Simulation summary

compound; method; remark; energy of formation from Mo(s), CH4(g) and H2(g) [eV]
Mo(cyclo[C(CH2CH2)CHCHCHCH])* on Mo(110); r²SCAN+rVV10//rev-vdW-DF2; the same calculation in rev-vdW-DF2 missed its lab check; 6.62